Simulation summary

bcc Mo Σ13 (510)[001] symmetric tilt grain boundary containing Zr, solute swapped for a Mo atom 1.6 Å from the plane of the boundary, one per 0.76 nm² of boundary area by r²SCAN (remark: this method missed its lab check) => solute binding energy relative to a substitutional site in bulk Mo, negative if bound -0.13 eV
Sc at the coincidence interface of Mo(110) with TiN(001), substituting for Mo 3.2 Å from the interface plane, one solute atom per 0.84 nm², matched at 12:10 surface cells, rotated by 26.2°, TiN strained by -1.9% and -4.1% by r²SCAN (remark: not checked against measurements; an idealized interface, with no sites tried inside the TiN) => solute binding energy relative to a substitutional site in bulk Mo, negative if bound -0.44 eV